Simulation summary

When BSc₃Sn(210) [Pm3̄m] is calculated with DFT-PBEsol, the surface energy σ is 1.82 J/m2. When B₂KNbO₆(0001) [R3̄] is calculated with DFT (r2SCAN), the surface energy σ is 0.34 J/m2. We ran DFT (r2SCAN) on ordered PtSe₀.₂₅S₀.₇₅(114) [I4̄2m] and found that its surface energy σ is 0.98 J/m2. We ran DFT-PBEsol on Ag₄AuSr(213̄0) [P6̄m2] and found that its surface energy σ is 0.96 J/m2. We ran r2SCAN+rVV10 on IPo₅Te₄(100) [C2/m] and found that its surface energy σ is 0.24 J/m2. We ran r2SCAN+rVV10 on ordered Mg₀.₅Cd₀.₅I₂(0001) [R3̄m] and found that its surface energy σ is 0.10 J/m2. We ran DFT (r2SCAN) on Al₂CaMg₃Na₂S₈(11̄0) [P1] and found that its surface energy σ is 0.48 J/m2. We ran DFT (r2SCAN) on AlMn₄Si₃(101̄1) [R3] and found that its surface energy σ is 1.78 J/m2. When ordered In₀.₈Al₀.₂N(530) [Cmc2₁] is calculated with r2SCAN+rVV10, the surface energy σ is 1.85 J/m2. We ran DFT (r2SCAN) on the (001) surface of ScTi4C4O [I4/mmm] and found that its surface energy σ is 1.41 J/m2. When CsGaSb₄(001) [Pnma] is calculated with r2SCAN+rVV10 (remark: may be polar), the surface energy σ is 0.52 J/m2. We ran r2SCAN+rVV10 on AgBi₄Te₂(0001) [P3̄m1] and found that its surface energy σ is 0.22 J/m2.